Q: What does r2SCAN with spin-orbit coupling, by independent particles and with the shift to HSE06's gap, at 589 nm give for HfZrO2Se2 (R3) (gap: HSE06, wavelength: 589, thickness: 500)?
A: The refractive index at 589 nm including spin-orbit coupling (for photon energies below the direct gap) is 2.89 and the Δn at 589 nm (with SOC, for hν < direct E_g) is 0.000.